Simulation summary

GGA-PBEsol predicts that Zn3AuPd5Mg3 in Imm2 has a bulk modulus B of 132 GPa.
PET-OMAD-S (machine-learned potential) gives Ba2CdP2 in Cmc21 a bulk modulus B of 40 GPa.
HSE predicts that IrRuMo4Ta2 in Pmmm has a bulk modulus B of 288 GPa.
GGA-PBEsol gives Sn2Co4Fe3Mn5Si2 in I-42m a bulk modulus B of 219 GPa.
r²SCAN predicts that FeMgCs2H6 in P-3m1 has a bulk modulus B of 23 GPa.
EAM (force field) predicts that Pt7NiZr in Fmm2 has a bulk modulus B of 222 GPa.
HSE gives spinel In2CdO4 a bulk modulus B of 148 GPa.
r²SCAN gives Sn4La4ZnMg3 in C2/m a bulk modulus B of 54 GPa.
PET-MAD-S 1.6 (machine-learned potential) gives Al5RhZr in P4/mmm a bulk modulus B of 107 GPa.
HSE gives Cs2I3Br in Cm a bulk modulus B of 7 GPa.
GGA-PBEsol gives Mo2VNbB4 in Amm2 a bulk modulus B of 305 GPa.
PET-OMat-S (machine-learned potential) gives Au3NaK2C6 in C2/m a bulk modulus B of 35 GPa.